DFT results

Crystal; Space group; Case; Theory; Remark; Result
silicon carbodiimide nitride; Aea2; S atom occupying a N lattice site, 8b site, 1 C neighbours, mean distance 1.21 Å, μ_i = μ_i(elemental phase); HSE06; not checked against measurements; "formation energy for E_F in the middle of the band gap 2.51 eV; favoured charge state with the Fermi energy at the middle of the band gap 0.00 e; charge-state +1 formation energy (E_F at the VB maximum) -0.16 eV; charge-state 0 formation energy (E_F at the VB maximum) 2.51 eV; charge-state -1 formation energy (E_F at the VB maximum) 6.22 eV"
aluminium nitride; P63mc; cleavage fracture along a (10-10) sheet of H_i defects, WZ phase, H coverage of the plane 6.47 nm⁻² = 1 per 1×1 surface cell, cell charge q = 0, interlayer distance at the cut 1.79 Å, both surfaces Al–N terminated; PBEsol on rescaled r2SCAN geometries; not checked against measurements; "change in rigid work of separation per H atom relative to the pure crystal -0.97 eV; ideal cleavage strength (rigid separation, estimated at the opening where the r2SCAN stress peaks) 36.6 GPa; relative change in cohesive strength vs. the pure crystal (estimated at the r2SCAN peak-stress separation) -13.0 %"